crystal, case, method, remark, quadrupole coupling C_Q of ⁷¹Ga [MHz]
amorphous Ga-Zn-O with Ga:Zn = 5:1, "Ga atom (bonded to 4 O; 3.07 Å from the defect) at interstitial H (charge +1; as a hydroxyl; nearest metals Ga at 2.3 Å, Ga at 2.4 Å, Ga at 2.7 Å, Ga at 2.9 Å and Ga at 3.1 Å)", HSE06 on r2SCAN geometries, such values missed their lab check; a learned potential made the glass, 26.4